formula; case; method; remark; isotropic hyperfine parameter a for ²⁷Al [MHz]; ²⁷Al dipolar hyperfine coupling b (A_∥ = a_iso + 2b) [MHz]
corundum (alumina); C_O-C_O associate, charge +1, spin 1/2, about C1 symmetry, nucleus: Al with 5 O at 1.86 to 1.97 Å and 1 C at 2.04 Å, 2.78 Å from the atom with the most spin; r²SCAN on HSE06 geometries; the isotropic part lacks core polarization; 114; 7.61
aluminum nitride; point defect Fe_Al, charge -1, spin 2, about Cs symmetry, nucleus: Al with 4 N at 1.84 to 1.91 Å, 3.09 Å from the atom with the most spin; PBEsol on HSE06 geometries; "not a gapped ground state in this method; the isotropic part lacks core polarization"; 2.65; 0.63